Calculated properties

* MgWMoO4 (Ima2): r²SCAN+U magnetic moment 0.00 μB per atom
* B2O3 (C2): r2SCAN magnetic moment 0.00 μB per atom
* CeIrGe (Pnma): r2SCAN magnetic moment 0.29 μB per atom
* LaGdO3 (Pnma): r2SCAN magnetic moment 0.00 μB per atom
* KFeCl4 (Ama2): PBE magnetic moment 0.00 μB per atom
* TiFeCo2Al2 (P-3m1): r2SCAN magnetic moment 0.00 μB per atom
* PtSbSe (P213): r2SCAN magnetic moment 0.00 μB per atom
* LiH6AsO6 (Pc): r²SCAN+rVV10 magnetic moment 0.00 μB per atom
* PbTaO4 (P-1): r²SCAN+rVV10 magnetic moment 0.00 μB per atom
* NaLiGeF6 (R3): r²SCANh magnetic moment 0.00 μB per atom
* Cs6OI2 (P4/mnc): PBE magnetic moment 0.00 μB per atom
* TiCl3 (Fddd): r²SCAN+U+rVV10 magnetic moment 0.00 μB per atom
* Na3ScThO5 (Cm): r2SCAN magnetic moment 0.00 μB per atom
* LaOs3BeB (P63/mmc): r2SCAN magnetic moment 0.00 μB per atom
* ThTiI6 (R3): r²SCAN+rVV10 (remark: the magnetic order is undecided) magnetic moment 0.00 μB per atom
* Cs2CuGaCl6 (Imm2): r²SCAN+rVV10 magnetic moment 0.00 μB per atom